DFT results

With B2GP-PLYP-D3(BJ)//ωB97X-D3(BJ), we obtain for the electron-impact fragmentation of CH2Cl gas into the cation CHCl⁺ and the atomic anion H⁻ (remark: not checked against measurements) a thermochemical threshold energy at 0 K of 12.88 eV.
With DD-RSH-CAM, we obtain for interstitial B in zinc-blende AlAs (F-43m) (remark: a lower state may be missing; this method missed its lab check) a lowest stable charge of -1 e.
Calculations on the gas-phase dissociative ionization e⁻ + Bi(OH) → Bi + OH⁺ + 2 e⁻ with CCSD(T)//ωB97X-D3(BJ) (remark: not checked against measurements) yield a thermochemical threshold energy at 0 K of 15.60 eV.
Calculations on the etch step (*N)2(*NH)Si(OH) + H2O(g) → (*N)2Si(OH)2···*NH2 (H2O adding across the Si-N back bond (to *NH), with a neighbouring group of the surface as the proton's relay) on β-Si3N4(0001) with 6.0 OH and 6.0 NH per nm² (1.50 nm² cell) with HSE06-D3(BJ)//r2SCAN+rVV10 with a ωB97M-V cluster correction (remark: not checked against measurements; the surface is metastable, as it has a lower form) yield an adsorption energy before reaction (negative if bound) of -0.58 eV and a reaction energy (from the separated reactants to the product) of 0.99 eV.
With hybrid DFT (HSE06), we obtain for a hydrogen interstitial paired with the nitrogen self-interstitial in AlN (charge -1, spin 1/2, about Cs symmetry, nucleus: Al with 4 N at 1.76 to 1.92 Å, 1.76 Å from the atom with the most spin) (remark: this charge is never the stable one; the sign means little, as η is near 1) a quadrupole coupling eQVzz/h of ²⁷Al of 9.57 MHz and a field-gradient asymmetry η of 1.
With harmonic transition-state theory on optB88-vdW//rev-vdW-DF2, we obtain for the elementary step cyclo[CCCH2CHCHCHCHCH2]* → cyclo[CCCH2CHCHCHCHCH]* + H* on the Al/Ir-terminated IrAl(110) surface (remark: the same calculation in rev-vdW-DF2 missed its lab check on barriers) a log10 of the forward rate constant in s⁻¹ (200 °C) of -2.9, a log10 of the forward rate constant in s⁻¹ (300 °C) of 0.0, a log10 of the forward rate constant in s⁻¹ (400 °C) of 2.1 and a log10 of the backward rate constant in s⁻¹ (300 °C, per site at unit coverages) of -0.7.
With r2SCAN+rVV10//rev-vdW-DF2, we obtain for the reaction SiHBr* → SiBr* + H* on Si-terminated C49-TiSi2(021) (axes a < c < b) (remark: not checked against measurements) a reaction energy (each species adsorbed separately) of -0.50 eV.
Calculations on the gas-phase reaction SeEt2 → SeEt + Et with CCSD(T)//PBE0-D3(BJ) yield a bond dissociation enthalpy at 298 K of 269.0 kJ/mol.
With r2SCAN+rVV10, we obtain for a polar o-phase (Pca21) ZrO2 (011) film with 8 layers of metal ions and vacuum on both sides (bulk P along [001], HF surface density of 1 per 38 Å² on each of the two faces) (remark: not checked against measurements; it may have no barrier to the lower form; only metastable) a change from the bulk in the spacing between cation layers 1 and 2 (counted from the polarization's positive face) of -17.2 %, a change from the bulk in the spacing between cation layers 2 and 3 (counted from the polarization's positive face) of 10.3 %, a change from the bulk in the spacing between cation layers 3 and 4 (counted from the polarization's positive face) of -3.3 %, a change from the bulk in the spacing between cation layers 4 and 5 (counted from the polarization's positive face) of 5.7 %, a change from the bulk in the spacing between cation layers 5 and 6 (counted from the polarization's positive face) of -5.4 % and a change from the bulk in the spacing between cation layers 6 and 7 (counted from the polarization's positive face) of 8.0 %.
Calculations on a shorted capacitor of polar (Pca21) Hf0.5Zr0.5O2 (001) between Mo(110) electrodes (8 cation planes thick, ordered alloy, bcc Mo strained to fit the film, abrupt single-domain model, polarization counted from cubic fluorite, polarized from bottom to top, with one O vacancy between cation planes 6 and 7 from the bottom, on a site that is fourfold in the bulk, one per 79 Å², neutral cell) with r2SCAN+rVV10 (remark: not checked against measurements) yield a distance from the emptied site to the nearest Zr (after relaxation) of 2.06 Å, a distance from the emptied site to the nearest O (after relaxation) of 2.26 Å and a distance from the emptied site to the nearest Hf (after relaxation) of 2.15 Å.
Calculations on aqueous [Mg(H2PO4)(H2O)5]⁺ (octahedral, singlet, ligand bound by 1 phosphoryl O, protonated at phosphoryl O ×2; ligand, in any protonation state: phosphate) with ωB97M-V/SMD//B3LYP-D4 with no outer waters yield an intrinsic atomic orbital charge on Mg of 1.66 e, an intrinsic atomic orbital charge on the H2PO4 ligand of -0.83 e, a mean intrinsic atomic orbital charge per water ligand of 0.03 e and an intrinsic atomic orbital charge on the most positive H of 0.437 e.
With r2SCAN+rVV10, we obtain for the reaction O-H* + Ru(tmm)(CO)3 → O-Ru(CO)3(tmm·H)* (Ru(tmm)(CO)3 = tricarbonyl(trimethylenemethane)ruthenium) at a full inhibitor layer of aniline (bound by aniline + OH* → C6H6N* + H2O; 3.8 per nm²), less one molecule per cell, on model Ru native oxide: disordered RuO2 overlayer on Ru(0001), 3.8 OH per nm² (cell footprint 1.57 nm²) (remark: one patch of a glass that a learned potential made) a reacting H-C distance at the transition state of 1.35 Å, a reacting Ru-O distance at the transition state of 2.14 Å, a reacting O-H distance at the transition state of 1.22 Å and a reacting Ru-C distance at the transition state of 3.29 Å.
With rev-vdW-DF2//r2SCAN+rVV10, we obtain for the reaction Mo(NMe2)4 → C8H23MoN4* + H* (by C-H scission, on the surface's metal atoms; Mo(NMe2)4 = tetrakis(dimethylamido)molybdenum) at a full inhibitor layer of aniline (bound by aniline → C6H6N* + ½ H2; 4.5 per nm²) on clean TiN(100) surface (cell footprint 1.78 nm²) (remark: not checked against measurements; from a constrained structure, not a true saddle; the inhibitors move aside, over an unknown barrier) a transition-state energy (relative to the separated reactants) of 3.88 eV and a shift of the transition-state energy by the inhibitor (inhibited less uninhibited surface, each at its best site) of 6.32 eV.
Calculations on the reaction Mo((CH3)3CNH)(NH)* → Mo((CH3)3CNH)N* + H* on Mo/N-terminated β-Mo2N(001) with rev-vdW-DF2 yield a N-H distance in the transition state (breaking bond) of 1.50 Å, a magnitude of the transition state's imaginary frequency (rigid slab) of 1326 cm-1, a net Bader charge on the adsorbate in the transition state of -0.76 e and a zero-point correction to the forward barrier of -0.15 eV.
Calculations on tBuNH2 adsorbed on hydroxylated α-Al2O3(0001), with 15.3 bridging OH per nm² (adsorbed without dissociation, 0.73/nm²) with r2SCAN+rVV10 (remark: not checked against measurements) yield an adsorption energy (negative if bound) of -0.66 eV.
With hybrid DFT (HSE06), we obtain for a substitutional nitrogen dopant paired with the carbon self-interstitial in C (No. 227) (lowest-energy configuration for each charge state) a lowest principal value of the elastic dipole (positive if it expands the crystal) (charge +1, Fermi level at the valence band top) of 8.3 eV, a middle principal value of the elastic dipole (positive if it expands the crystal) (charge +1, Fermi level at the valence band top) of 20.5 eV and a highest principal value of the elastic dipole (positive if it expands the crystal) (charge +1, Fermi level at the valence band top) of 56.0 eV.
Calculations on perovskite SrTiO3 with 1 Ti replaced by Y and 1 O by F in a supercell of 4 formula units (most stable configuration found, fully relaxed, P1 symmetry, pseudocubic a ≤ b ≤ c) with DFT (LDA) (remark: the same calculation in r2SCAN+rVV10 missed its lab check; the cell is polar, so this may be a frozen ferroelectric's response; omits the quantum motion that keeps real SrTiO3 non-polar) yield a soft-mode frequency along a of 65 cm-1, a soft-mode frequency along b of 240 cm-1, a soft-mode frequency along c of 263 cm-1, a soft-mode share of the ionic permittivity along a of 0.24, a soft-mode share of the ionic permittivity along b of 0.11 and a soft-mode share of the ionic permittivity along c of 0.18.
With B2GP-PLYP-D3(BJ)//ωB97X-D3(BJ), we obtain for gaseous Nb(NMe2)3 (name: tris(dimethylamido)niobium) an electronic energy of the singlet relative to the triplet of 0.10 eV.
With rev-vdW-DF2//r2SCAN+rVV10, we obtain for the reaction SiH4(g) → SiH3* + H* (dissociative adsorption) at two bonded surface atoms (bare Ge and bare Ge) on H-terminated Ge(110) except at the reaction site (cell cross-section 1.36 nm² parallel to the surface) (remark: not checked against measurements) an adsorption energy before reaction (negative if bound) of -0.25 eV and a reaction energy (from the separated reactants to the product) of -1.20 eV.
Calculations on the reaction Al(CH3)2(Cp)* → Al(CH3)(Cp)* + CH3* on Al-terminated RuAl(100) with optB88-vdW//rev-vdW-DF2 (remark: the same calculation in rev-vdW-DF2 missed its lab check) yield an activation barrier from the adsorbed reactant of 0.78 eV and an energy of the transition state relative to the gas-phase reactant of -0.88 eV.
Calculations on the initial uptake of HfCl4 after the inhibitor 1,2,4-triazole (100 Pa; a full layer wherever it stays) on clean copper (111) versus OH-terminated amorphous SiO2 (4.1 OH/nm²) (partial pressure of the precursor: 10 Pa) with transition-state theory on r2SCAN+rVV10 (no better than guessing on published processes) (remark: this method missed its lab check on sticking probabilities; first steps on ideal surfaces, not a film's selectivity; one patch of a glass that a learned potential made; the limits are for a further step that takes 1 s or no time; the slab has a lower form; this approach missed its lab check on selectivity; uptake on Cu(111) is rough) yield a lower limit of log10 of the uptake rate on Cu(111) over that on SiO2 (350 °C) of -1.3 and a upper limit of log10 of the uptake rate on Cu(111) over that on SiO2 (350 °C) of 0.0.
Calculations on a Zn atom (with a share of the trapped electrons; neighbours O at 1.95, 1.97 and 2.02 Å; nearest metal Ga at 2.54 Å; 1.49 Å from the defect) at an O vacancy (charge 0; the missing O was bonded to 1 In, 1 Ga and 2 Zn; nearest metals Ga at 1.5 Å, Zn at 1.5 Å, In at 2.2 Å, Zn at 2.5 Å and Zn at 3.6 Å) in amorphous InGaZnO4 (cooled at 3 K/ps) with LAK ΔSCF on r2SCAN geometries (remark: not checked against measurements; a learned potential made the glass) yield a core-level Zn 2p binding-energy shift (relative to its element's mean in the defect-free film) of -0.06 eV.
Calculations on lone aluminum atom on a free-standing one-layer InSe membrane with one missing Se atom in the top face with rev-vdW-DF2 on r2SCAN+rVV10 geometries (remark: the same calculation in r2SCAN+rVV10 missed its lab check) yield an energy relative to the free atom (at the transition state for passing through) of -1.06 eV and an energy relative to an adatom on the pristine sheet (at the transition state for passing through) of 0.37 eV.
With r2SCAN+rVV10, we obtain for Ag_5/α-cristobalite SiO2(101) with 4.9 single Si–OH groups per nm² (adsorbed without reacting with the surface) (remark: this method missed its lab check; the flat form isn't level) an energy of the heaped or upright form less the flat-lying form of 0.00 eV.